Calculated properties

[r2SCAN meta-GGA] Pd2SiGe [Pmc21], (010) surface, 6.2 Å film: mean distance to the nearest neighbour = 2.433 Å, distance between the film's outermost nuclei = 4.954 Å, shortest distance between two atoms = 2.367 Å
[DFT (PBE)] L12 Fe3Ga(111) slab, 4.2 Å thick film: mean distance to the nearest neighbour = 2.457 Å, distance between the film's outermost nuclei = 2.728 Å, shortest distance between two atoms = 2.400 Å